First-principles data

Crystal; Space group; Method; Average volume per atom [Å³/atom]
tetragonal Sn₂SiGe₃; #119; PET-OMat-S (machine-learned potential); 27.1
orthorhombic SnAu₂BaSe₄; #23; DFT (PBEsol); 28.1
Sc3PdSn2; P4/mmm; HSE06 hybrid DFT; 21.2
rhombohedral GaCdSbSe; #160; DFT (PBEsol); 28.3
Sc6BiSe3; P21/m; DFT (PBEsol); 21.9
Mg4Hg4SeSTe6; Cm; DFT (PBEsol); 31.9
Sc3Fe2RuSi3; Amm2; DFT (PBEsol); 14.4
Sr2InGa3O8; R-3m; MACE-MPA-0 (machine-learned potential); 13.7